Calculated properties

ordered In0.8Al0.2P [Imm2], at 8 GPa by GGA-PBE -> mean electron effective mass 0.12 m_e
ordered MoS0.25Se0.25Te1.5 [Pm], -0.5% uniaxial strain along [010] by r2SCAN+D3(BJ) -> mean electron effective mass 0.83 m_e